Calculated properties

O1 Zn1 (P63mc, no. 186) was studied in Boltzmann equation in r2SCAN, where its coherence fraction κC/(κP + κC) at 300 K from r2SCAN BTE calculations equals 0.84 %, its max-to-min anisotropy ratio of the phonon thermal conductivity at 300 K from r²SCAN BTE calculations equals 1.01, its r2SCAN BTE phonon thermal conductivity κph in the direction of poorest heat conduction at 300 K equals 36.90 W/(m·K), its average phonon broadening relative to mode frequency at 300 K from the BTE with the r2SCAN functional equals 0.74 % and its κl,avg (300 K, phonon BTE, r2SCAN) equals 37.23 W/(m·K). When O1 Zn1 (wurtzite, P63mc) is measured, the thermal conductivity is 0.54 W/(cm K) (300 K).
Within HSE06, MgS (F-43m) is found to have a computed minimum vertical gap between the valence and conduction bands of 4.53 eV and a ρ of 2.06 g/cc. When MgS (Fm-3m) is measured, the density is 2.68 g/cm³ (pycnometry).
Within r2SCAN+rVV10, Sb2 Sn1 (P6/mmm, no. 191) is found to have a net magnetic moment μ of 0.0 μB per atom.
Within r2SCAN+rVV10, the (201) surface of B1 H6 P1 (Pmn21, no. 31) is found to have a surface energy per unit area of 0.2 J m-2.
Within r²SCAN, ordered Cd0.4Zn0.6In0.4Ga0.6AsS (Pmm2, no. 25) is found to have a ρ of 4.96 g/cc and a cohesive energy (E_coh) of 3.09 eV/atom.
Within Meep, on r2SCAN, 3R-TaS2 (R3m, no. 160) is found to have a wire-grid polarizer extinction ratio at 365 nm of 15.1 dB and a transmission of the wire grid at 365 nm of 75 %.
Within r²SCAN, O3 Si1 Zn1 (Pbca, no. 61) is found to have a B0 of 65 GPa. Experimentally, O3 Si1 Zn1 (ilmenite) has a bulk modulus of 216 GPa (K' assumed 4, static compression XRD).
Within r²SCAN, B39 Ga4 N32 (P-3m1, no. 164) is found to have a net magnetic moment μ of 0.0 μB per atom.
Within Boltzmann equation in PET-OMat, on a structure that the potential relaxed and DFT didn't, LiAg3Mn2O6 (C2/m) (temperature: 300, grain: 50) is found to have an isotropic average of the lattice thermal conductivity κl at 300 K from MLP-based BTE calculations of 16.06 W/(m·K), a highest principal lattice thermal conductivity at 300 K from the Peierls–Boltzmann equation with a machine-learned force field of 21.71 W/(m·K), a LTC in the most thermally resistive direction at 300 K from the phonon Boltzmann equation with MLIP force constants of 12.82 W/(m·K), a ratio of maximum to minimum directional lattice thermal conductivity at 300 K from the Boltzmann transport equation with a machine learning interatomic potential of 1.69, an average isotopically pure lattice thermal conductivity at 300 K (BTE, machine-learning potential) of 16.26 W/(m·K) and an average fractional linewidth Γ/ω at T = 300 K from the phonon BTE with an ML potential of 1.46 %.
Within r²SCAN, La1 Nb3 O12 Sr3 Ti1 (R-3m, no. 166) is found to have an atomic volume of 13 Å^3/atom.
Se2 Ti1 (P63/mmc, no. 194) was studied in r2SCAN+D4, where its B0 equals 36 GPa.
Within G0W0 from r2SCAN, ordered WGe0.25Si1.75 (P4mm, no. 99) (start: r²SCAN) is found to have a G0W0 electron lifetime at 2 eV of 20.5 fs, a λ_IMFP of electrons at an energy of 2 eV (G0W0) of 12.1 nm, a G0W0 quasiparticle lifetime of holes 2 eV below the Fermi level of 20.9 fs, a hole λ_inel (2 eV, G₀W₀) of 9.7 nm and a λ_IMFP of electrons at an energy of 5 eV (G0W0) of 3.0 nm.
Cu1 Yb1 Zn2 (Cmcm, no. 63) was studied in r²SCAN, where its modulus of rigidity equals 29 GPa and its Young's modulus E equals 76 GPa.
Within r2SCAN+U, Na2AgCu3O6 (P-1) is found to have a largest local moment of 0.56 μ_B, a saturation magnetisation μ_0M_s of 0.00 T, an unsigned degree of spin polarisation at EF of 95 % and an energetic preference for ferromagnetism over the lowest-lying alternative ordering of -32 meV per magnetic atom.
Within HSE06, O2 S1 Sc2 (P-3m1, no. 164) is found to have a net magnetic moment μ of 0.0 μB per atom.
Within AMSET without the carriers' screening of phonons (r2SCAN's bands fitted to HSE06's, with spin-orbit coupling), Bi1 Sb1 Te4 (P3m1, no. 156) (temperature: 600, bands: hse06, carriers: holes, doping: 19) is found to have a Seebeck coefficient calculated with AMSET at 600 K and a hole concentration of 10¹⁹ cm⁻³ of -142 μV K⁻¹, a maximum p-type power factor at 600 K from AMSET of 8.1 μW/(cm K²), an AMSET best-axis power factor S²σ at optimal hole doping at 600 K of 12.0 μW/(cm K²), a p-type power factor anisotropy at 600 K (AMSET, best-axis peak over worst-axis value at the same doping) of 29.1 and a peak p-type ZT at 600 K with an assumed lattice thermal conductivity of 0.30.